1. SrLaZnNbO6 [F-43m]: PBE lowest optical phonon at the zone centre (negative if imaginary) -226.7 cm⁻¹
2. ScInN2 [R-3m]: PBEsol lowest optical phonon at the zone centre (negative if imaginary) 133.2 cm⁻¹, mean electronic relative permittivity 9.109, long-wavelength refractive index (mean over directions) 3.018, birefringence (extraordinary less ordinary index) -0.080
3. ordered Ge₀.₇₅Si₀.₂₅ [P3m1, No. 156], +6.75% shear deformation between [0001] and [112̄0]: PET-OMat-S (machine-learned potential) lowest optical phonon at the zone centre (negative if imaginary) 63.49 cm⁻¹
4. Ga4AlAs5 [I-4m2]: LDA lowest optical phonon at the zone centre (negative if imaginary) 59.79 cm⁻¹
5. SiO₂ [Imma, No. 74], (100)-plane biaxial strain: +0.8%: r2SCAN lowest optical phonon at the zone centre (negative if imaginary) -47.45 cm⁻¹
6. Fe₂CoNi [P4/mmm, No. 123]: EAM (force field) (remark: doubtful: it relaxed to a cell whose proportions differ from the given one's by over 8%) lowest optical phonon at the zone centre (negative if imaginary) 192.1 cm⁻¹
7. Zr2Si2SO7 [Cm]: SevenNet-l3i5 (machine-learned potential) lowest optical phonon at the zone centre (negative if imaginary) 85.44 cm⁻¹
8. LaPd2Si2 [I4/mmm]: PBE lowest optical phonon at the zone centre (negative if imaginary) 98.65 cm⁻¹
9. Sb₂AlP₃ [P3̄m1, No. 164]: PBE lowest optical phonon at the zone centre (negative if imaginary) -59.04 cm⁻¹
10. YSc [P6̄m2, No. 187], +1.5% [0001] uniaxial strain: PBEsol lowest optical phonon at the zone centre (negative if imaginary) 110.1 cm⁻¹
11. ordered Ga₀.₅Al₀.₅P [P3m1, No. 156]: LDA lowest optical phonon at the zone centre (negative if imaginary) 86.71 cm⁻¹
12. Co₂NiSi₆ [I4/mmm, No. 139], (001)-plane biaxial strain: +2.4%: GFN1-xTB (tight binding) lowest optical phonon at the zone centre (negative if imaginary) -46.56 cm⁻¹
13. B₂NAs [P4̄m2, No. 115]: PBE lowest optical phonon at the zone centre (negative if imaginary) 310.3 cm⁻¹
14. LuAg₂ [I4/mmm, No. 139]: PET-OMAD-S (machine-learned potential) lowest optical phonon at the zone centre (negative if imaginary) 117.2 cm⁻¹
15. ordered Hg₀.₅Zn₀.₅Te [P3m1, No. 156]: SevenNet-0 (machine-learned potential) lowest optical phonon at the zone centre (negative if imaginary) 29.82 cm⁻¹
16. Co₄InZn [P6̄m2, No. 187]: PET-OMat-S (machine-learned potential) lowest optical phonon at the zone centre (negative if imaginary) -109.7 cm⁻¹
17. LiCo₆N₄ [P6̄m2, No. 187]: MACE-MPA-0 (machine-learned potential) (remark: doubtful: it relaxed to a cell whose proportions differ from the given one's by over 8%) lowest optical phonon at the zone centre (negative if imaginary) -105.5 cm⁻¹
18. LiAlO₂ [P6₃/mmc, No. 194]: PBE lowest optical phonon at the zone centre (negative if imaginary) -227.0 cm⁻¹, mean electronic relative permittivity 3.029, long-wavelength refractive index (mean over directions) 1.740, birefringence (extraordinary less ordinary index) -0.087; vs expt.: LiAlO2 (orthorhombic, Pna21): refractive index 1.615 (at 589 nm, greatest principal value)
19. Pb2TiSnO6 [P4/mmm]: MACE-MPA-0 (machine-learned potential) lowest optical phonon at the zone centre (negative if imaginary) -235.6 cm⁻¹
20. CuIn₂PS₂ [I4̄m2, No. 119]: PBEsol (remark: doubtful: differences from other cells or methods may come from unequal k-meshes, smearings or other settings) lowest optical phonon at the zone centre (negative if imaginary) 54.01 cm⁻¹
21. TaSiC₂ [P3m1, No. 156]: PET-OMat-S (machine-learned potential) lowest optical phonon at the zone centre (negative if imaginary) 40.86 cm⁻¹
22. Sn₅Ge₃Si₄ [P3m1, No. 156]: PET-OMat-S (machine-learned potential) lowest optical phonon at the zone centre (negative if imaginary) 29.22 cm⁻¹
23. WAg [Cmmm, No. 65]: EAM (force field) lowest optical phonon at the zone centre (negative if imaginary) 54.18 cm⁻¹
24. Cs₂LiSbI₆ [Fm3̄m, No. 225], 6 GPa: WC lowest optical phonon at the zone centre (negative if imaginary) -27.86 cm⁻¹
25. TaSnTe₄, two-dimensional structure: PBE lowest optical phonon at the zone centre (negative if imaginary) 14.47 cm⁻¹
26. PaOBr₃ [C2/m, No. 12], +1.2% shear deformation between [100] and [010]: CHGNet 0.3.0+D3(BJ) (machine-learned potential) lowest optical phonon at the zone centre (negative if imaginary) 21.70 cm⁻¹
27. CdPbSSe [Cm, No. 8]: PET-OMat-S (machine-learned potential) lowest optical phonon at the zone centre (negative if imaginary) 17.78 cm⁻¹
28. rhombohedral BaTiO₃ [R3m, No. 160]: rigid-ion Morse (force field) (remark: doubtful) lowest optical phonon at the zone centre (negative if imaginary) 191.9 cm⁻¹
29. CaAu2Si2 [I4/mmm]: PBEsol lowest optical phonon at the zone centre (negative if imaginary) 55.60 cm⁻¹
30. rock-salt TiN [Fm3̄m, No. 225], (001)-plane biaxial strain: +1.5%: PBEsol lowest optical phonon at the zone centre (negative if imaginary) 488.8 cm⁻¹
31. LaAgO2 [R-3m], +1% uniaxial strain along [0001]: PBEsol lowest optical phonon at the zone centre (negative if imaginary) 86.70 cm⁻¹
32. PbCdH₄ [P4/mmm, No. 123]: PET-MAD-S 1.6 (machine-learned potential) lowest optical phonon at the zone centre (negative if imaginary) -567.2 cm⁻¹